Simulation summary

When Hg6B3O10As (R3, rhombohedral) is calculated with DFT-PBEsol, the density is 7.13 g/cm³.